{"compound": "monoclinic HfO₂", "space_group": "P2₁/c, No. 14", "system": "Na_Hf center, total magnetic moment 2 μB for q = +1 and 1 μB for q = 0", "method": "HISS + one-dimensional multiphonon theory with HSE06 coupling", "remark": "the same atoms are lower as another defect; one vibration describes it poorly; the host also self-traps holes; from an extrapolated curve; near or past the s-wave limit, so it only shows fast capture; such values missed their lab check badly, and real capture can be far faster", "direct multiphonon-emission cross section for valence-band hole capture at room temperature, q = 0 [cm²]": 2.3e-14}
{"compound": "amorphous InGaZnO4 of low density (5.24 g/cm³)", "system": "In atom (bonded to 5 O at 2.06 to 2.36 Å), defect-free, quenched sample 3", "method": "LAK on r²SCAN geometries", "remark": "such values missed their lab check, which had only other elements; a learned potential made the glass", "quadrupole coupling constant C_Q of ¹¹⁵In [MHz]": 210}
{"compound": "zinc-blende-type AlN alloyed with Ca and Hf at cation fractions of 25% and 25%, respectively", "system": "no applied stress, one SQS realization with cell contents Al₂₄Ca₁₂Hf₁₂N₄₈", "method": "HSE06 on r²SCAN+rVV10 geometries", "remark": "not checked against measurements", "total energy difference with respect to the wurtzite phase [meV per formula unit]": 145.0}
{"compound": "gas-phase dissociation Mg(allyl)2 → Mg(allyl) + allyl", "method": "PBE0-D3(BJ)//ωB97X-D3(BJ)", "remark": "not checked against measurements", "BDE(0 K) [eV]": 2.07}
{"compound": "wurtzite-type Zn₀.₆₇Mg₀.₃₃O substituted with sodium on 4.17% of the cation sites and compensating oxygen vacancies on 2.08% of the oxygen sites", "system": "no applied stress, one SQS realization with cell contents Zn₃₀Mg₁₆Na₂O₄₇", "method": "r²SCAN+rVV10", "remark": "not checked against measurements", "longitudinal bulk acoustic wave velocity along the c axis, open circuit [km/s]": 6.61}
{"compound": "gas-phase dissociative ionization e⁻ + ZnEt(NEt2) → ZnEt + NEt2⁺ (rearranged) + 2 e⁻", "method": "ωB97M-V//ωB97X-D3(BJ)", "remark": "not checked against measurements", "thermodynamic threshold energy at 0 K [eV]": 8.10}
{"compound": "polar orthorhombic (Pca21) ZrO2 with Lu on 6.25% of the cation sites and compensating vacancies on 1.56% of the O sites", "system": "(001) film at -2% biaxial strain, one quasi-random Zr30Lu2O63 cell, single domain, axis 1 the long one and 3 along the polarization as counted from fluorite", "method": "r²SCAN+rVV10", "remark": "functionals disagree widely", "clamped-ion term e33^(0) [C/m2]": 0.66, "internal-relaxation part of the piezoelectric stress coefficient e33 [C/m2]": -1.48}
{"compound": "amorphous Si₃N₄ with 4.3×10¹⁴ cm⁻² NH₂ and 4.3×10¹⁴ cm⁻² NH", "system": "reaction N-H* + MoO2Cl2 → N-MoO2Cl* + HCl at a full inhibitor layer of methanesulfonic acid (bound by MeSO3H + NH2* → CH3SO3* + NH3; 3.4 per nm²), less one molecule per cell,, lateral cell area: 1.16 nm²", "method": "r²SCAN+rVV10", "remark": "one patch of a glass that a learned potential made; the slab has a lower form", "QTAIM charge of the reacting N atom at the transition state [e]": -1.68, "QTAIM charge of the reacting H atom at the transition state [e]": 0.43, "QTAIM charge of the reacting Mo atom at the transition state [e]": 2.51, "QTAIM charge of the reacting Cl atom at the transition state [e]": -0.48}
{"compound": "decomposition of surface-bound CH₃CHCHC to surface-bound CH₂CHCHC and hydrogen adatom on Mo(110)", "method": "harmonic transition-state theory on rev-vdW-DF2", "remark": "this method missed its lab check on barriers", "decadic logarithm of the forward rate coefficient in s⁻¹ at 200 °C": 8.8, "decadic logarithm of the forward rate coefficient in s⁻¹ at 300 °C": 9.5, "decadic logarithm of the forward rate coefficient in s⁻¹ at 400 °C": 10.0, "log10 of the backward rate constant in site⁻¹ s⁻¹ at 300 °C and unit coverages": 3.4}
{"compound": "gas-phase dissociative ionization e⁻ + CuCl(C2Me2) → Cu(C2Me2) + Cl⁺ + 2 e⁻", "system": "C2Me2: 2-butyne", "method": "B2GP-PLYP-D3(BJ)//ωB97X-D3(BJ)", "remark": "not checked against measurements", "thermodynamic threshold energy at 0 K [eV]": 17.98}
{"compound": "gas-phase dissociative ionization e⁻ + SiMe(NH2)3 → Si(NH2)3⁺ + CH3 + 2 e⁻", "method": "CCSD(T)//ωB97X-D3(BJ)", "remark": "not checked against measurements", "thermodynamic threshold energy at 0 K [eV]": 9.37}
{"compound": "amorphous In-Ga oxide (In:Ga = 3:1)", "system": "O atom (neighbours In at 2.11 Å (which has 6 O), In at 2.16 Å (6 O), In at 2.30 Å (5 O), In at 2.64 Å (6 O); 2.58 Å from the defect) at interstitial H (charge -1; as H on metal; nearest metals In at 1.8 Å, In at 2.2 Å, In at 2.5 Å, In at 3.0 Å and In at 3.1 Å)", "method": "LAK ΔSCF on r²SCAN geometries", "remark": "not checked against measurements; a learned potential made the glass; usually not the lowest form at this charge; without the cell's charged background, about 0.2 eV higher per unit of positive charge", "ΔEB(O 1s) with respect to the pristine-film O average [eV]": -0.85}
{"compound": "the reaction SiCl3F* → SiCl3* + F* on Si-terminated NbSi2(10-12)", "method": "optB88-vdW//rev-vdW-DF2", "remark": "not checked against measurements", "reaction energy with each species adsorbed separately [eV]": -0.44}
{"compound": "β-Ga₂O₃(010) slab with a fluorinated surface holding 11.6 F per nm²", "system": "ligand transfer F* + Al(C2H5)3 → C2H5* + AlF(C2H5)2, which hands C2H5 to a top Ga atom (originally bonded to 3 F and 2 O), lateral cell area of 1.37 nm²", "method": "r²SCAN+rVV10", "remark": "the saddle may be that of another motion; the surface is metastable, as it has a lower form", "carbon-gallium distance in the transition-state geometry, for the bond that forms [angstrom]": 1.97, "aluminum-fluorine distance in the transition-state geometry, for the bond that forms [angstrom]": 2.68, "r(Al-C) at the TS, bond broken [angstrom]": 2.93, "F-Ga interatomic distance at the saddle point, shorter of two bonds the reaction breaks [angstrom]": 1.95, "F-Ga interatomic distance at the saddle point, longer of two bonds the reaction breaks [angstrom]": 2.03, "ω_imag at the TS, lower bound on its absolute value [1/cm]": 41}
{"compound": "CoSi₂", "space_group": "Fm3̄m, No. 225", "system": "boron atoms randomly occupying silicon lattice sites, 4% of Si sites, equivalent to 2.9 per 100 total lattice sites", "method": "DFT (PBEsol)", "N(EF) [states/(eV atom)]": 0.33}
{"compound": "a-TiO₂ slab with 4.1 surface OH per nm²", "system": "reaction HfCl4 → HfCl4* (between the inhibitors) at a full inhibitor layer of 3-hexyne (bound by hexyne + H* → C6H11*; 2.7 per nm²), 10 Pa gas pressure, 1.46 nm² cell", "method": "transition-state theory on rev-vdW-DF2//r²SCAN+rVV10", "remark": "not checked against measurements; a lower path may exist; from a constrained structure, not a true saddle; one patch of a glass that a learned potential made; the top may be a constrained point on the way into the layer; with estimated vibrations", "log10 of the forward rate constant from the adsorbed state (s⁻¹) at 250 °C": -2.1}